DFT results

| formula | symmetry | case | method | remark | result |
|---|---|---|---|---|---|
| cubic gallium antimonide | - | H(Sb), chemical potentials referenced to the elemental phases | r2SCAN+rVV10 with HSE06 band edges | an unsure finite-size correction; not checked against measurements | defect formation energy at mid-gap 2.79 eV; energetically most favorable charge state, Fermi level halfway between VBM and CBM -2 e |
| α-GeTe | R3m | As on Te's site, with the pure elements as reservoirs | DFT-HSE06 | not checked against measurements | defect formation energy at mid-gap 0.21 eV; energetically most favorable charge state, Fermi level halfway between VBM and CBM -1 e; defect formation energy ΔH_D,q (q = -1, E_F = E_V) 0.58 eV |
| hexagonal cadmium selenide | - | Y(Cd), chemical potentials referenced to the elemental phases | rev-vdW-DF2 with HSE06 band edges | not checked against measurements | defect formation energy at mid-gap -2.74 eV; energetically most favorable charge state, Fermi level halfway between VBM and CBM 1 e |
| CuAu-I Ga0.5Al0.5As | - | Cl(i), ordered structure, atoms exchanged with the bulk elements | DFT-HSE06 | a lower state may be missing; not checked against measurements | defect formation energy at mid-gap 1.83 eV; energetically most favorable charge state, Fermi level halfway between VBM and CBM 1 e; defect formation energy ΔH_D,q (q = +1, E_F = E_V) 0.91 eV; defect formation energy ΔH_D,q (q = -1, E_F = E_V) 2.83 eV |
| YAl3N4 | Cm | O on N's site, an ordered alloy, on the 2a site with 2 Al + 2 Y neighbours at a mean 1.99 Å, with the pure elements as reservoirs | DFT-HSE06 | a lower state may be missing; not checked against measurements | defect formation energy at mid-gap -3.60 eV; energetically most favorable charge state, Fermi level halfway between VBM and CBM 1 e; defect formation energy ΔH_D,q (q = +1, E_F = E_V) -5.47 eV |
| γ-InSe | R3m | interstitial As, with the pure elements as reservoirs | DFT-HSE06 | a lower state may be missing; not checked against measurements | defect formation energy at mid-gap 2.14 eV; energetically most favorable charge state, Fermi level halfway between VBM and CBM 0.00 e; defect formation energy ΔH_D,q (q = +1, E_F = E_V) 1.69 eV; defect formation energy ΔH_D,q (q = 0, E_F = E_V) 2.14 eV; defect formation energy ΔH_D,q (q = -1, E_F = E_V) 2.98 eV |
| h-boron nitride | - | Gd(B), chemical potentials referenced to the elemental phases | DFT-HSE06 | the guest's 4f shell is frozen; not checked against measurements | defect formation energy at mid-gap 3.99 eV; energetically most favorable charge state, Fermi level halfway between VBM and CBM 0.00 e; defect formation energy ΔH_D,q (q = +1, E_F = E_V) 3.33 eV; defect formation energy ΔH_D,q (q = 0, E_F = E_V) 3.99 eV; defect formation energy ΔH_D,q (q = -1, E_F = E_V) 9.10 eV |
| zincite (zinc oxide) | - | C(O), chemical potentials referenced to the elemental phases | r2SCAN with HSE06 band edges | not checked against measurements | defect formation energy at mid-gap 7.42 eV; energetically most favorable charge state, Fermi level halfway between VBM and CBM 1 e |
| alpha-GeSe | Pnma | Sb on Ge's site, with the pure elements as reservoirs | rev-vdW-DF2 with HSE06 band edges | not checked against measurements | defect formation energy at mid-gap 0.50 eV; energetically most favorable charge state, Fermi level halfway between VBM and CBM 1 e |
| rhombohedral antimony telluride | - | W(Sb), chemical potentials referenced to the elemental phases | r2SCAN+rVV10 with HSE06 band edges | an unsure finite-size correction; not checked against measurements | defect formation energy at mid-gap 1.47 eV; energetically most favorable charge state, Fermi level halfway between VBM and CBM 0.00 e |
| boron carbide | Cm, monoclinic | F(i), chemical potentials referenced to the elemental phases | DFT-HSE06 | a lower state may be missing; not checked against measurements | defect formation energy at mid-gap 0.38 eV; energetically most favorable charge state, Fermi level halfway between VBM and CBM 1 e; defect formation energy ΔH_D,q (q = +1, E_F = E_V) -1.52 eV; defect formation energy ΔH_D,q (q = -1, E_F = E_V) 4.25 eV |
| hafnon (hafnium silicate) | - | Ga(Si), chemical potentials referenced to the elemental phases | r2SCAN with HSE06 band edges | not checked against measurements | defect formation energy at mid-gap 3.66 eV; energetically most favorable charge state, Fermi level halfway between VBM and CBM -1 e |
| GeAsSe | Pnna, orthorhombic | P(Se), chemical potentials referenced to the elemental phases | rev-vdW-DF2 with HSE06 band edges | not checked against measurements | defect formation energy at mid-gap 1.36 eV; energetically most favorable charge state, Fermi level halfway between VBM and CBM -1 e |
| 2H-tungsten disulfide | - | Sn(W), chemical potentials referenced to the elemental phases | DFT-HSE06 | a hybrid suits this metal reservoir poorly; not checked against measurements | defect formation energy at mid-gap 5.19 eV; energetically most favorable charge state, Fermi level halfway between VBM and CBM -1 e; defect formation energy ΔH_D,q (q = -1, E_F = E_V) 5.99 eV; defect formation energy ΔH_D,q (q = -2, E_F = E_V) 7.06 eV |
| alpha-AlF3 | R-3c | interstitial Co, with the pure elements as reservoirs | rev-vdW-DF2 with HSE06 band edges | a lower state may be missing; not checked against measurements | defect formation energy at mid-gap 3.82 eV; energetically most favorable charge state, Fermi level halfway between VBM and CBM 1 e |
| B3 aluminum arsenide | - | Ba(Al), chemical potentials referenced to the elemental phases | rev-vdW-DF2 with HSE06 band edges | not converged with the cell's size; not checked against measurements | defect formation energy at mid-gap 1.71 eV; energetically most favorable charge state, Fermi level halfway between VBM and CBM 0.00 e |